Q: What does r2SCAN+rVV10 give for KTl3Cl4 (Pm-3m)?
A: The E$_f$ is -1.45 eV/atom.

Q: What does PBE give for CaCu2O2 (I41/amd)?
A: The atomic volume is 13.6 A^3/atom.

Task: estimate the r2SCAN+rVV10 result for tetragonal FrVOF$_3$ (P4bm).
Answer: maximum on-site magnetic moment 0.73 Bohr magnetons, saturation magnetization 0.00 T and lowest energy among non-FM spin configurations, referenced to FM -13 meV per magnetic atom

Q: What does r²SCAN give for K2RuTaO6 (P4/mmm)?
A: The lowest energy among non-FM spin configurations, referenced to FM is -278 meV per magnetic atom.

Q: What does HSE06 give for Cs4SrCdSe4 (I222)?
A: The calculated minimum vertical gap between the valence and conduction bands is 3.11 eV.

Q: What does r2SCAN with independent particles and HSE06's gap give for orthorhombic LiBO$_2$ (Pna2$_1$) (gap: HSE06, wavelength: 589, thickness: 500)?
A: The independent-particle electronic dielectric constant is 2.69.

Q: What does r²SCAN give for cubic K$_3$RhF$_6$ (Fm$\bar{3}$m)?
A: The atomic volume is 17.2 A^3/atom.

Task: estimate the r²SCAN result for pyrargyrite (Ag3SbS3) (R3c).
Answer: net spin moment 0.00 μB per atom

Q: What does r2SCAN+U give for hexagonal RbNiF$_4$ (P$\bar{6}$2m)?
A: The theoretical density is 4.10 g/cm³.

Q: What does r2SCAN+U give for LiCuVF7 (C2)?
A: The calculated E$_g$ is 0.63 eV.

Q: What does PBE give for Li5B6C6 (P-31m)?
A: The atomic volume is 8.1 A^3/atom.

Task: estimate the PBE result for Ta4VB4 (Immm).
Answer: E$_f$ -0.74 eV/atom

Task: estimate the r2SCAN+U result for orthorhombic CoCrCl$_4$ (Fdd2).
Answer: theoretical density 3.22 g/cm³

Task: estimate the r²SCAN result for Ce2AlB9 (Cmmm).
Answer: E$_f$ -0.56 eV/atom

Task: estimate the PBE result for TaFeAs (Pnma).
Answer: theoretical density 12.35 g/cm³, energy relative to competing phases -24 meV per atom, cohesive energy per atom 5.73 eV/atom and total density of states (TDOS) at E$_F$ 0.30 per eV per atom

Q: What does r²SCAN give for hexagonal SrAg$_2$In$_3$ (P6/mmm)?
A: The theoretical density is 7.26 g/cm³, the energy relative to competing phases is 35 meV per atom, the cohesive energy per atom is 2.77 eV/atom and the total density of states (TDOS) at E$_F$ is 0.33 per eV per atom.

Task: estimate the HSE06 result for Rb2LiScF6 (Fm-3m).
Answer: calculated E$_g$ 9.42 eV

Q: What does r²SCAN give for orthorhombic Cs$_2$TaSbO$_6$ (Imma)?
A: The theoretical density is 6.93 g/cm³, the energy relative to competing phases is 94 meV per atom and the cohesive energy per atom is 5.08 eV/atom.

Q: What does the learned potential PET-MAD, at its own relaxed structure and not DFT's give for monoclinic AgXeF$_4$ (P2$_1$/c)?
A: The MLIP-relaxed volume is 17.45 A^3/atom, the E$_f$ (MLIP energies, MLIP-relaxed geometries) is -0.906 eV/atom and the ΔE$_{MLIP}$ vs. competing phases (all phases MLIP-relaxed) is 40 meV per atom.

Q: What does r²SCAN give for tetragonal NaBaFe$_2$O$_6$ (P4/mmm)?
A: The maximum on-site magnetic moment is 2.91 Bohr magnetons, the saturation magnetization is 0.81 T, the magnitude of the spin polarisation P at the Fermi energy is 46 % and the lowest energy among non-FM spin configurations, referenced to FM is 63 meV per magnetic atom.

Q: What does HSE06 give for C5H3NI2 (Fmm2)?
A: The calculated minimum vertical gap between the valence and conduction bands is 4.43 eV.

Task: estimate the r²SCAN result for Cs2Ba2U2O9 (P-3m1).
Answer: atomic volume 18.7 A^3/atom

Q: What does r²SCAN give for Ba2PbWO6 (I4/m)?
A: The atomic volume is 16.1 A^3/atom.

Q: What does HSE06 give for monoclinic LiZnBO$_3$ (Cm)?
A: The atomic volume is 10.4 A^3/atom.